First-principles data

crystal & space group & system & method & remark & total energy with respect to the Pm configuration with 39% unlike-atom pairs [meV/atom] \\
\hline
In$_3$GaTeSe$_3$ & Pm & Pm atomic arrangement with 28% mixed pairs & r2SCAN+D3(BJ) & doubtful: it includes the strain energy of another functional's geometry & -0.123 \\